- LiZn2AlSe4 [I-4]: OFR2 formation energy from the elements -0.9 eV per atom
- SrInN [P4/nmm, No. 129]: HSE06 hybrid DFT formation energy from the elements -0.4 eV per atom
- SrCuSi [P63/mmc, No. 194]: PET-OMAD-S (machine-learned potential) formation energy from the elements -0.3 eV per atom
- CsLuSe2 [P63/mmc, No. 194]: MACE-MPA-0 (machine-learned potential) formation energy from the elements -1.7 eV per atom
- KGaO2 [P63/mmc, No. 194]: DFT-LDA formation energy from the elements -2.0 eV per atom
- ScInS2 [R3m, No. 160]: DFT (PBEsol) formation energy from the elements -1.3 eV per atom
- In5As3S2O [Pmm2, No. 25]: SOGGA formation energy from the elements -0.4 eV per atom
- SnGeSi4 [P3m1, No. 156]: PET-OMat-S (machine-learned potential) formation energy from the elements 0.1 eV per atom
- NaBO2 [Cc, No. 9]: DFT (PBEsol) formation energy from the elements -2.3 eV per atom; vs expt.: NaBO2 (R-3c): formation enthalpy -234 kcal/mol (polycrystal, 298 K, solution calorimetry)
- Zn2CdO3 [Immm, No. 71]: HSE06 hybrid DFT (remark: doubtful: it includes the strain energy of another functional's geometry) formation energy from the elements -0.7 eV per atom
- NaAlSe2 [C2, No. 5]: DFT (PBEsol) formation energy from the elements -1.0 eV per atom
- Zn2HgPI3 [Pm, No. 6]: HSE06 hybrid DFT formation energy from the elements -0.5 eV per atom
- Zr4N4At3Br [Fmm2, No. 42]: r2SCAN+D3(BJ) formation energy from the elements -1.7 eV per atom
- CsClF2 [Pnnm, No. 58]: r2SCAN+D3(BJ)-ATM formation energy from the elements -1.9 eV per atom
- Co4Ni [Immm, No. 71]: r2SCAN+rVV10 formation energy from the elements 0.0 eV per atom
- Pb2HgSSe2 [Imm2, No. 44]: vdW-DF3-opt2 (remark: doubtful: it includes the strain energy of another functional's geometry) formation energy from the elements -0.4 eV per atom
- Cs2NaTaSe4 [I-42m, No. 121]: vdW-DF3-opt1 formation energy from the elements -1.1 eV per atom
- ReSSe [P-3m1, No. 164]: rVV10 formation energy from the elements -0.1 eV per atom
- Al5As3Bi2 [R3m]: HSE06 hybrid DFT formation energy from the elements -0.3 eV per atom
- Zr4TiCu [P4/mmm, No. 123]: PET-OMat-S (machine-learned potential) formation energy from the elements 0.0 eV per atom
- Fr2KYBr6 [Fm-3m, No. 225]: r2SCAN+SOC formation energy from the elements -2.2 eV per atom
- BiTlF6 [R-3, No. 148]: PET-MAD-S 1.6 (machine-learned potential) (remark: doubtful: it relaxed to a cell whose proportions differ from the given one's by over 8%) formation energy from the elements -2.3 eV per atom
- PtGaAl2 [Cmcm, No. 63]: r2SCAN meta-GGA formation energy from the elements -0.6 eV per atom
- AlGaO2Cl2 [Pmm2, No. 25]: DFT-LDA formation energy from the elements -2.3 eV per atom
- W2Mo2Te7Se [Pm, No. 6]: r2SCAN+rVV10 formation energy from the elements -0.2 eV per atom
- HfMoS3Te [P3m1]: revTPSS (remark: doubtful: it includes the strain energy of another functional's geometry) formation energy from the elements -1.0 eV per atom
- Ca3Si5 [P-62m, No. 189]: mBEEF formation energy from the elements -0.3 eV per atom
- CaYIr2Rh2 [Imm2, No. 44]: HSE06 hybrid DFT formation energy from the elements -0.7 eV per atom
- CdHgC4N4SeS3 [P1, No. 1]: DFT (PBEsol) formation energy from the elements 0.2 eV per atom
- Ra2YSbO6 [Fm-3m, No. 225]: DFT-LDA (remark: doubtful: it includes the strain energy of another functional's geometry) formation energy from the elements -3.0 eV per atom
- Pt3TeO2Se3 [Cm, No. 8]: DFT (PBEsol) (remark: doubtful: it includes the strain energy of another functional's geometry) formation energy from the elements -0.3 eV per atom
- SrMgSe2 [R-3m, No. 166]: vdW-DF3-opt1 formation energy from the elements -1.7 eV per atom